DFT results

LDA predicts that a Ge-for-Cu substitution (Ge_{Cu}) in infinite-layer SrCuO2 in P4/mmm (on 1 of 8 sublattice sites) has a near-Fermi-level density of states (DOS, window half-width ≈ 0.4 eV) of 0.145 states/eV per atom.
N12 gives Hf2WAl2Ga in C2/m a cell volume per atom of 17.1 Å³/atom.
r2SCAN predicts that a neutral vacancy on the O sublattice (v_{O}) (site 2 of 2) in Ca2VO3 in Immm (cell size N_atoms = 36) has an average outward movement of the atoms coordinating the defect site of 0.017 Å and a maximum displacement of a host atom from its unrelaxed position of 0.060 Å.
optPBE-vdW predicts that Cl substituting for S (site 7 of 7) in Sn2Pt2S7Se in Pm (1 in 14) has a cell spin magnetic moment of 1 μB and a maximum local spin moment of 0.391 μB.
LDA gives WCo2Pt in I-4m2 a near-Fermi-level density of states (DOS, window half-width ≈ 0.2 eV) of 1.119 states/eV per atom, a mean Fermi speed of 2.260 10⁵ m/s, a spin polarization near the Fermi level of -40.10 % and a maximum local spin moment of 0.822 μB.
OFR2 predicts that Na2CdGeO4 in I-4 has a calculated lowest direct band-gap energy E_dir of 2.364 eV.
r2SCAN predicts that ScNbO4 in Cmcm has a threshold energy for strong absorption (10 per micrometer) of 4.942 eV, a reflectance R at λ = 589 nm of 12.65 %, a real part of the complex refractive index at 589 nm of 2.104, an optical constant k at λ = 589 nm of 0.000, a real part of the complex refractive index at 193 nm of 2.335 and an optical constant k at λ = 193 nm of 1.245.
rev-vdW-DF2 predicts that a freestanding sheet of ZrSnSe4 in P2/c (1L nanosheet) has an electron affinity χ of 5.66 eV.